1. RuAl(100) deposited on NiF₂(100): r2SCAN+rVV10 with HSE06 band edges (remark: this method failed a lab check: a barrier's change between two metals on one substrate) electron injection barrier 2.05 eV, hole injection barrier 3.93 eV
2. monolayer WSi2N4 on VSe2: r2SCAN+rVV10 with HSE06 band edges (remark: this method failed a lab check: a barrier's change between two contacts, against spectra) electron injection barrier 2.17 eV, hole injection barrier 0.524 eV
3. Re(0001)–CaF₂(111) (fluorite structure) interface: r2SCAN+rVV10 with HSE06 band edges electron injection barrier 3.71 eV
4. Ag(111) deposited on HoN(100): r2SCAN+rVV10 with HSE06 band edges (remark: this method failed a lab check: a barrier's change between two metals on one substrate; 4f levels left out) electron injection barrier -0.0999 eV, hole injection barrier 0.929 eV
5. MoSi₂(001) deposited on RuSi(100): r2SCAN+rVV10 with HSE06 band edges (remark: this method failed a lab check: a barrier's change between two metals on one substrate) electron injection barrier 0.419 eV, hole injection barrier 0.277 eV
6. Pd₄Se(100) deposited on Ga₂AsP(100) [zincblende (110)]: r2SCAN+rVV10 with HSE06 band edges (remark: this method failed a lab check: a barrier's change between two metals on one substrate) electron injection barrier 1.06 eV, hole injection barrier 0.698 eV
7. Fm-3m Ni(110) on I-42m Cu2CdGeTe4(110): r2SCAN+rVV10 with HSE06 band edges (remark: this method failed a lab check: a barrier's change between two metals on one substrate) electron injection barrier 0.334 eV, hole injection barrier 0.191 eV
8. Ca(111) deposited on Ca₃SiO(110), fit 3: r2SCAN+rVV10 with HSE06 band edges (remark: this method failed a lab check: a barrier's change between two metals on one substrate) electron injection barrier 0.582 eV, hole injection barrier -0.0285 eV
9. Fe₂B(001) deposited on ZrGeO₄(001): r2SCAN+rVV10 with HSE06 band edges (remark: this method failed a lab check: a barrier's change between two metals on one substrate) electron injection barrier 1.94 eV, hole injection barrier 3.88 eV
10. Cd(0001) on LiCl(110) (rock salt structure): r2SCAN+rVV10 with HSE06 band edges electron injection barrier 3.71 eV
11. single-layer ZrS₃ on an In(101) electrode: r2SCAN+rVV10 with HSE06 band edges (remark: this method failed a lab check: a barrier's change between two contacts, against spectra) electron injection barrier 0.0492 eV, hole injection barrier 1.97 eV
12. Fm-3m GdSb(100) on Pnnm OsAs2(101): r2SCAN+rVV10 with HSE06 band edges (remark: this method failed a lab check: a barrier's change between two metals on one substrate; 4f levels left out) electron injection barrier 0.640 eV, hole injection barrier 0.614 eV
13. Fm-3m Co(100) on I41/amd TiO2(112): r2SCAN+rVV10 with HSE06 band edges (remark: this method failed a lab check: a barrier's change between two metals on one substrate) electron injection barrier 0.252 eV, hole injection barrier 3.34 eV
14. a-Hf₀.₈Mg₀.₂O₁.₈/GaN insulator-semiconductor interface: r2SCAN with hybrid band edges (remark: a learned potential made the glass; this method failed a lab check: barrier for electrons) Ec(insulator) - Ec(semiconductor) 1.97 eV
15. Ca(111) deposited on HfSiO₄(100): r2SCAN+rVV10 with HSE06 band edges (remark: this method failed a lab check: a barrier's change between two metals on one substrate) electron injection barrier 1.71 eV, hole injection barrier 5.58 eV
16. single-layer MoTe₂ on a VTe₂ electrode: r2SCAN+rVV10 with HSE06 band edges (remark: this method failed a lab check: a barrier's change between two contacts, against spectra) electron injection barrier 0.981 eV, hole injection barrier 0.395 eV
17. Ga(111) deposited on cubic GeTe(110): r2SCAN+rVV10 with HSE06 band edges (remark: this method failed a lab check: a barrier's change between two metals on one substrate) electron injection barrier 0.287 eV, hole injection barrier -0.00575 eV
18. Ag(111) on Ga2O3(100) (β-gallia structure): r2SCAN+rVV10 with HSE06 band edges electron injection barrier 0.495 eV
19. PtGe₂(110) deposited on LaCuOS(001): r2SCAN+rVV10 with HSE06 band edges (remark: this method failed a lab check: a barrier's change between two metals on one substrate) electron injection barrier 2.21 eV, hole injection barrier 0.642 eV
20. ZrRu(100) deposited on Cu₂HgSiSe₄(010): r2SCAN+rVV10 with HSE06 band edges (remark: this method failed a lab check: a barrier's change between two metals on one substrate) electron injection barrier 0.328 eV, hole injection barrier 0.712 eV
21. a-Si₀.₈Ti₀.₂O₂/4H-SiC insulator-semiconductor interface: r2SCAN with hybrid band edges (remark: a learned potential made the glass; this method failed a lab check: barrier for electrons) Ec(insulator) - Ec(semiconductor) 1.64 eV
22. Ir2Si on SiGe(001): r2SCAN with HSE06 band edges electron injection barrier 0.772 eV, hole injection barrier 0.262 eV
23. CdTe(001) with a ZrGe₂ overlayer: r2SCAN with HSE06 band edges (remark: this method failed a lab check: a barrier's change between two contacts on one III–V crystal; this method failed a lab check: a barrier's change between two nitrides or other such compounds on Si or Ge) electron injection barrier 0.374 eV, hole injection barrier 0.869 eV
24. VIr₃(100) deposited on Cu₃VS₄(100), fit 2: r2SCAN+rVV10 with HSE06 band edges (remark: this method failed a lab check: a barrier's change between two metals on one substrate) electron injection barrier 0.704 eV, hole injection barrier 1.30 eV
25. Pm-3m YPt3(100) on Pm-3m BaZrO3(100): r2SCAN+rVV10 with HSE06 band edges (remark: this method failed a lab check: a barrier's change between two metals on one substrate) electron injection barrier 1.17 eV, hole injection barrier 3.51 eV
26. Sb(01-15) deposited on CaIr₂P₂(10-10): r2SCAN+rVV10 with HSE06 band edges (remark: this method failed a lab check: a barrier's change between two metals on one substrate) electron injection barrier 0.452 eV, hole injection barrier 0.219 eV
27. CaAg(010) deposited on Mg₂Sn(111): r2SCAN+rVV10 with HSE06 band edges (remark: this method failed a lab check: a barrier's change between two metals on one substrate) electron injection barrier -0.0558 eV, hole injection barrier 0.0968 eV
28. Ag(111)–SiO₂(110) (rutile structure) interface: r2SCAN+rVV10 with HSE06 band edges electron injection barrier 2.65 eV; vs experiment: Ag on SiO2 (amorphous): Schottky barrier for electrons 4.2 eV (film, metal Fermi level to SiO2 conduction band edge)
29. ZrGe2 on SiGe(001): r2SCAN with HSE06 band edges electron injection barrier 0.593 eV, hole injection barrier 0.442 eV
30. Fm-3m Co2MnSi(110) on Pm-3m KTaO3(110): r2SCAN+rVV10 with HSE06 band edges (remark: this method failed a lab check: a barrier's change between two metals on one substrate) electron injection barrier -0.179 eV, hole injection barrier 3.61 eV
31. Al(111) deposited on Ta₂O₅(100): r2SCAN+rVV10 with HSE06 band edges (remark: this method failed a lab check: a barrier's change between two metals on one substrate) electron injection barrier 0.343 eV, hole injection barrier 4.34 eV
32. TiC(100) deposited on SrTiO₃(100): r2SCAN+rVV10 with HSE06 band edges (remark: this method failed a lab check: a barrier's change between two metals on one substrate) electron injection barrier 0.543 eV, hole injection barrier 2.79 eV